Crystal	Space group	System	Theory	Result
trigonal Pt$_2$S$_3$Se$_3$V	P3m1	-	DFT-LDA	magnetic moment 0.1 μ_B/atom
cinnabar (mercuric sulfide)	-	under biaxial strain of -1.5% in the (10$\bar{1}$0) plane	PBE+D3(BJ)	lowest optical phonon frequency at Γ (imaginary shown as negative) 34.91 1/cm
HgZnTe2	P3m1	-	DFT-LDA	mean atomic volume 30 Å³ per atom
cubic Cs$_2$GeCl$_6$ (cesium hexachlorogermanate)	Fm$\bar{3}$m	-2.25% biaxial (001) strain at constant perpendicular cell length	PBE0@PBE	calculated direct band gap 4.137 eV